First-principles data

At the LDA level, ScAlSi2 (P-3m1) shows a bulk elastic modulus of 95 GPa.
According to SevenNet-l3i5 (machine-learned potential), Sc6TaO12 (R-3) has a bulk elastic modulus of 144 GPa.
At the SevenNet-l3i5 (machine-learned potential) level, FeRuPd2 (P3m1) shows a bulk elastic modulus of 167 GPa.
At the MACE-MPA-0 (machine-learned potential) level, Ru2Co3Pd2 (C2/m) shows a bulk elastic modulus of 196 GPa.
At the rev-vdW-DF2 level, YSeCl (Pmmn) shows a bulk elastic modulus of 28 GPa.
According to r2SCAN, Pb (I4/mmm) has a bulk elastic modulus of 44 GPa. Measurements on Pb (Fm-3m) find a bulk modulus of 41 GPa.
According to PBEsol, AgSmS2 (R-3m) has a bulk elastic modulus of 72 GPa.
At the rVV10 level, CSe2 (P4_2/mnm) shows a bulk elastic modulus of 8 GPa.
According to PET-MAD-S 1.6 (machine-learned potential), NaIn3Sb2Te2 (P-4m2) has a bulk elastic modulus of 31 GPa.
According to PET-MAD-S 1.6+D3(BJ) (machine-learned potential), BaSrTl2I6 (R3) has a bulk elastic modulus of 15 GPa.
At the SevenNet-0 (machine-learned potential) level, Zn5SeTe4 (I-4) shows a bulk elastic modulus of 43 GPa.
At the SevenNet-l3i5 (machine-learned potential) level, Ru6Ag6CuNi3 (Fmm2) shows a bulk elastic modulus of 162 GPa.
At the MACE-MPA-0 (machine-learned potential) level, Ca2RuNbO6 (C2/m) shows a bulk elastic modulus of 167 GPa.
At the PET-OMat-S (machine-learned potential) level, CaScIn6 (P4/mmm) shows a bulk elastic modulus of 44 GPa.
According to PET-OMat-S (machine-learned potential), Ti2NbSn (P42/mmc) (remark: doubtful: the cell is unstable against strain in DFT) has a bulk elastic modulus of 120 GPa.
According to PET-OMat-S (machine-learned potential), MoFeGaC (P-3m1) has a bulk elastic modulus of 167 GPa.
According to MACE-MPA-0 (machine-learned potential), V4C2InSn (P-6m2) (at the lattice parameters of V4C2SnGe) has a bulk elastic modulus of 216 GPa.
At the CHGNet 0.3.0+D3(BJ) (machine-learned potential) level, Sr3Al3Si2NbO14 (P321) shows a bulk elastic modulus of 95 GPa.
According to PBEsol, Si3CS8 (C2) has a bulk elastic modulus of 25 GPa.
According to PBEsol, K5AuAs2 (R-3m) has a bulk elastic modulus of 20 GPa.
At the PET-OMAD-S (machine-learned potential) level, Ti5Ir (P4/mmm) shows a bulk elastic modulus of 123 GPa.
According to CHGNet 0.3.0 (machine-learned potential), BiNiO3 (R3m) has a bulk elastic modulus of 80 GPa.
According to MACE-MPA-0 (machine-learned potential), Zr2FeRh (P4/mmm) has a bulk elastic modulus of 141 GPa.
At the MACE-MPA-0 (machine-learned potential) level, SrMnF6 (P312) shows a bulk elastic modulus of 35 GPa.